First-principles data

r²SCAN run on AlGaCuRu in F-43m, on the lattice of RuPdGaAl finished: mean distance to the nearest neighbour = 2.610 Å, mean distance from the Cu site to its 8 nearest neighbours = 2.610 Å
r²SCAN+SOC run on RhW₄ in R-3m finished: formation energy = 0.20 eV/atom
r²SCAN run on Al₃BN₂P₂ in Cm finished: volume = 13.1 Å³/atom
TM run on SnScTe in P4/nmm, +0.5% biaxial strain in the (001) plane finished: density of states within about 0.2 eV of the Fermi level = 0.498 states/eV per atom, energy relative to the unstrained cell = 0.466 meV/atom, mean in-plane stress, positive in tension = 0.786 GPa
PBEsol run on TlLaO₃ in P6₃/mmc finished: shear modulus (Hill average) = 41.45 GPa, Young's modulus (Hill average) = 111.9 GPa, elastic constant C11 = 190.4 GPa, elastic constant C12 = 99.00 GPa, elastic constant C13 = 102.4 GPa
PBEsol run on CsMg4PAs2 in P4/mmm, at 1.5 GPa (remark: doubtful) finished: static dielectric constant = 12.9
r²SCAN+rVV10 run on IrSnNaH₆ in P3m1 finished: hole mass (harmonic mean over directions) = 0.642 m_e
MN12-SX run on LiN₃ in C2/m finished: calculated smallest direct gap = 5.645 eV